Calculated properties

## rhombohedral In3Al5PAs7 (#160), neutral missing arsenic atom (site 1 of 7), 48-atom supercell, referenced to the pure elements
HSE06 results
remark: doubtful: it includes the strain energy of another functional's geometry
E_f: 4.69 eV

## tetragonal VCrMoMn3 (#139)
r2SCAN results
remark: doubtful: the cells may be in different spin or electronic states, so their differences needn't come from the stated change
density of states within about 0.4 eV of the Fermi energy: 0.750 states/eV per atom

## indium monophosphide, (100)-oriented film, ~14 Å thick, outermost P replaced by As
HISS results
valence band maximum below the vacuum level: 5.59 eV

## trigonal NbW3Se6Te2 (#156)
HSE06 results
density of states within about 0.4 eV of the Fermi energy: 0.193 states/eV per atom

## cubic CrIr3 (#221)
PBEsol results
density of states within about 0.2 eV of the Fermi energy: 0.711 states/eV per atom
average Fermi velocity: 5.639 10⁵ m/s
degree of spin polarisation around EF: 40.57 %
largest local magnetic moment (spin contribution): 1.637 Bohr magnetons

## Zr5Ge3N (P63/mcm), Hf substituting for Zr (8-fold site), 10% Hf
HISS results
density of states within about 0.4 eV of the Fermi energy: 0.329 states/eV per atom

## Ti3MoRh2 (P4/mmm)
SevenNet-0 (machine-learned potential) results
formation energy from the elements: -0.69 eV atom⁻¹

## MgCrAlO4 spinel (#74)
PET-OMat-S (machine-learned potential) results
remark: doubtful: it relaxed to a cell whose proportions differ from the given one's by over 8%
GH: 71.48 GPa
isotropic Young's modulus in the Voigt–Reuss–Hill (VRH) scheme: 186.3 GPa
highest Γ-point phonon frequency of the simulation cell: 727.9 cm⁻¹
νH: 0.303
isotropic aggregate VP: 8.102 km s⁻¹
transverse sound velocity vt of the polycrystalline aggregate: 4.306 km s⁻¹

## monoclinic LaCuO3 (#14), (100) surface plane, film 12.8 angstroms in thickness
HSE06 results
⟨dNN⟩: 1.913 angstrom
slab thickness between the outermost nuclei: 10.82 angstrom
minimum interatomic distance: 1.797 angstrom

## orthorhombic LaY3As4 (#65), neutral interstitial arsenic, supercell of 48 atoms
r2SCAN results
density of states within about 0.4 eV of the Fermi energy: 0.119 states/eV per atom

## Ge6SnSe8, neutral Se vacancy (next to 2 Ge and 1 Sn) in a sheet, 30-atom cell
HISS results
valence band maximum below the vacuum level: 5.82 eV

## rhombohedral Mg2Zn3Se4Te (#160), (11-20) surface plane, film 6.2 angstroms in thickness
HSE06 results
electron affinity: 3.25 eV

## V2W3CN4 (P3m1)
PBEsol+DMFT results
maximum long-time d-shell magnetic moment in the paramagnetic phase: 0.157 Bohr magnetons
largest instantaneous d-electron local moment: 1.723 Bohr magnetons

## rhombohedral MgS2C2O6F6 (#148)
r2SCAN+D3(BJ) results
formation energy from the elements: -1.81 eV atom⁻¹

## trigonal Mo3RuFe8 (#156)
r2SCAN results
a-axis lattice constant: 4.796 angstrom
unit-cell parameter c: 7.769 angstrom

## Mn3Cu4Ge2, (10-10)-oriented film, thickness t ≈ 12 Å (ordered-cell indices)
PBEsol results
density of states within about 0.2 eV of the Fermi energy: 0.492 states/eV per atom
degree of spin polarisation around EF: -7.73 %
largest local magnetic moment (spin contribution): 3.479 Bohr magnetons

## tetragonal HoRu2Si2 (#139), (100) surface plane, film 4.1 angstroms in thickness
PBEsol results
remark: doubtful
density of states within about 0.2 eV of the Fermi energy: 1.596 states/eV per atom
degree of spin polarisation around EF: -42.58 %

## monoclinic Mg3Sn2ZnO6 (#6), neutral missing oxygen atom (next to 1 Mg and 3 Sn), 24-atom supercell, referenced to the pure elements
vdW-DF2 results
remark: doubtful: it includes the strain energy of another functional's geometry
E_f: 4.31 eV

## orthorhombic V5Cr (#65)
HSE06 results
density of states within about 0.2 eV of the Fermi energy: 0.908 states/eV per atom

## HfRh6Si4 (P-6m2), neutral Rh-on-Si antisite (9-fold site), 33-atom cell, from the pure elements
optB86b-vdW results
remark: doubtful: it includes the strain energy of another functional's geometry
E_f: 5.52 eV

## hexagonal LaPtCu4 (#187), substitutional cobalt on the platinum site, 1 out of 6
r2SCAN results
a-axis lattice constant: 5.157 angstrom
unit-cell parameter c: 4.162 angstrom
average distance from the dopant site to its 6 nearest neighbors: 2.510 angstrom
volume change per atom: -1.371 %

## trigonal Cd3ZnSSe3 (#156), substitutional arsenic on the selenium site (site 2 of 3), 1 out of 12
r2SCAN results
remark: doubtful: the moment doesn't fit the electron count, so bands are partly filled on this k-mesh
net μ_spin per cell: 0.778 Bohr magnetons
largest local magnetic moment (spin contribution): 0.264 Bohr magnetons

## Ge2VF8 (C2/m), neutral Ge interstitial, 33-atom cell
LDA+U results
net μ_spin per cell: 5 Bohr magnetons
largest local magnetic moment (spin contribution): 1.813 Bohr magnetons

## hexagonal NbPdSi (#189), (10-10) surface plane, film 3.7 angstroms in thickness
PBEsol results
electron work function: 4.72 eV